Computed values

Q: What does optB88-vdW give for Ni₂CoIn₃ (Cmmm, #65)?
A: The formation energy is -0.10 eV/atom.

Q: What does r2SCAN+D3(BJ) give for CaF2 (Pnnm) (remark: doubtful: it includes the strain energy of another functional's geometry)?
A: The energy relative to the fluorite structure is 98.04 meV/atom.

Q: What does DFT-PBEsol give for Hf₂VC (P6₃/mmc, #194)?
A: The density of states within about 0.2 eV of the Fermi level is 0.999 states/eV per atom, the spin polarisation near the Fermi level is 33.79 %, the shear modulus (Hill average) is 52.39 GPa, the Young's modulus (Hill average) is 140.2 GPa, the elastic constant C11 is 243.1 GPa and the elastic constant C12 is 129.2 GPa.

Q: What does WC give for Hf₂GeN (P6₃/mmc, #194)?
A: The density of states within about 0.2 eV of the Fermi level is 0.347 states/eV per atom.